First-principles data

O-covered Mo(110) (0.50 ML, threefold sites, 2×1), surface Mo atom (bonded to O and 10 Mo, and to 2 C of the adsorbate; 1.1 Å below the adsorbate-free surface's top heavy atom; one of 2 alike) beside intact adsorbed 3-hexyne, coverage 0.89 per nm² by r²SCAN+rVV10 (remark: a bond of the surface opens) -> d(Mo–O) 2.08 angstrom, d_min(Mo–Mo) 2.66 angstrom, upper end of the Mo–Mo bond-length range 3.15 angstrom, shortest surface–adsorbate Mo–C distance 2.26 angstrom, maximum bond length r_max(Mo–C_ads) 2.36 angstrom